Simulation summary

Sn<sub>3</sub>PtSe<sub>8</sub> (space group P2/m), Sb<sub>Sn</sub> defect (site 3 of 3), on 1 of 6 sublattice sites / PBEsol / calculated energy separation between the highest filled and lowest empty states 0.000 eV
Na<sub>2</sub>ZnHgH<sub>6</sub> (space group Fm-3m) / r2SCAN / calculated E<sub>g</sub> 0.00 eV
ordered Sn<sub>0.25</sub>Si<sub>0.25</sub>Ge<sub>0.5</sub> (11-20) (space group R3m), H-passivated thin film, t = 8.4 Å / LAK / ionization potential (IP) 4.76 eV
ordered HfS<sub>1.5</sub>Se<sub>0.5</sub> (space group P3m1), As<sub>S</sub> defect (site 3 of 3), on 1 of 12 sublattice sites / r2SCAN (remark: doubtful: it includes the strain energy of another functional's geometry) / substitutional energy 2.84 eV
ScInN2, (11-20) film, about 7 Å thick / PW91 / ionization potential (IP) 4.65 eV
CdBe<sub>4</sub>S<sub>3</sub>Se<sub>2</sub> (11-20) (space group R3m), 5.4 Å thick layer / r2SCAN / surface energy 0.44 J/m^2
ordered InP<sub>0.5</sub>As<sub>0.5</sub> (space group R3m), In<sub>i</sub> (q = 0) defect, 28-atom cell, chemical potentials of the pure elements / PET-OMat-S (machine-learned potential) / energy of formation 2.47 eV
ZnCdHg<sub>8</sub>S<sub>10</sub> (space group C222) / PBE / density 6.676 g/cm³ / average nearest-neighbor distance ⟨d<sub>NN</sub>⟩ 2.538 Å / cell parameter a 5.934 Å / lattice parameter b 29.71 Å / length of lattice vector c 5.934 Å / average distance d<sub>avg</sub> from Cd to the 4 nearest atoms 2.585 Å